{"compound": "RbLaSe₂", "space_group": "R3̄m", "method": "r2SCAN+rVV10", "energy of formation [eV/atom]": -2.09}
{"compound": "La₂Zr₂O₅S₂", "space_group": "I4/mmm", "method": "r2SCAN meta-GGA", "energy of formation [eV/atom]": -3.41}
{"compound": "La₃TiP₅", "space_group": "P6₃/mcm", "method": "r2SCAN meta-GGA", "energy of formation [eV/atom]": -1.44}
{"compound": "CeHf₃O₈", "space_group": "P1", "method": "r2SCAN meta-GGA", "energy of formation [eV/atom]": -3.72}